At the PBEsol+D3(BJ) level, an ultrathin sheet of BiSbOS2 (remark: doubtful) shows an IP of 4.94 eV.
At the PBE+D3(BJ) level, a sheet of InGaS2 in R3m (2 layers) (remark: doubtful) shows an IP of 6.33 eV.
At the PBE0@PBE level, a (010) slab of Cd2ZnSeTe2 in No. 44 (8.7 Å thin film) shows an IP of 6.00 eV.
At the vdW-DF2 level, a (101) slab of Cs2SnBr2I4 in No. 139 (13.6 Å thin film) shows an IP of 5.64 eV.